Simulation summary

PBEsol ΔSCF on r2SCAN+rVV10 geometries run on hydroxylated α-Al₂O₃(0001) slab carrying 15.3 bridging OH groups per square nanometer of surface, Al atom (bonded to F and 2 C, and to O of the surface) of intact adsorbed AlMe2F, coverage 0.73 per nm² (remark: not checked against measurements) finished: core-level Al 2p3/2 binding-energy shift (relative to Al bonded to F and 2 C in gaseous AlMe2F) = -2.81 eV